r2SCAN+rVV10 run on BaBi₂O₄ in C2/m finished: single-crystal elastic constant C11 = 50.7 GPa, single-crystal elastic constant C12 = 18.5 GPa, single-crystal elastic constant C13 = 16.1 GPa, single-crystal elastic constant C22 = 124 GPa, single-crystal elastic constant C23 = 14.4 GPa, single-crystal elastic constant C33 = 34.4 GPa
r2SCAN run on BaNiZn₂ in Cmcm finished: single-crystal elastic constant C44 = 19.5 GPa, single-crystal elastic constant C55 = 40.6 GPa, single-crystal elastic constant C66 = 18.4 GPa
r2SCAN+rVV10 run on ordered Cd₀.₂Zn₀.₈Te in P3m1 finished: single-crystal elastic constant C11 = 78.8 GPa, single-crystal elastic constant C12 = 36.9 GPa, single-crystal elastic constant C13 = 28.5 GPa, single-crystal elastic constant C33 = 99.9 GPa, single-crystal elastic constant C44 = 17.2 GPa, single-crystal elastic constant C14 = 0.1 GPa
r2SCAN run on AgYZn in C2/m finished: single-crystal elastic constant C44 = 20.5 GPa, single-crystal elastic constant C55 = 20.0 GPa, single-crystal elastic constant C66 = 21.4 GPa, single-crystal elastic constant C15 = 1.5 GPa, single-crystal elastic constant C25 = 8.5 GPa, single-crystal elastic constant C35 = 3.8 GPa
r2SCAN run on B₂Ca₃GaNi₆ in R3̄m finished: single-crystal elastic constant C11 = 188 GPa, single-crystal elastic constant C12 = 67.0 GPa, single-crystal elastic constant C13 = 64.0 GPa, single-crystal elastic constant C33 = 213 GPa, single-crystal elastic constant C44 = 40.0 GPa, single-crystal elastic constant C14 = 2.9 GPa
r2SCAN run on AgS₈Ti₄ in C2/m finished: single-crystal elastic constant C11 = 144 GPa, single-crystal elastic constant C12 = 36.2 GPa, single-crystal elastic constant C13 = 18.7 GPa, single-crystal elastic constant C22 = 143 GPa, single-crystal elastic constant C23 = 19.0 GPa, single-crystal elastic constant C33 = 47.6 GPa
r2SCAN+rVV10 run on GaInMgSe₄ in I4̄ finished: single-crystal elastic constant C16 = -0.5 GPa
r2SCAN run on Ca₂Pd₂Pt in Immm finished: single-crystal elastic constant C11 = 182 GPa, single-crystal elastic constant C12 = 94.8 GPa, single-crystal elastic constant C13 = 35.3 GPa, single-crystal elastic constant C22 = 165 GPa, single-crystal elastic constant C23 = 49.2 GPa, single-crystal elastic constant C33 = 120 GPa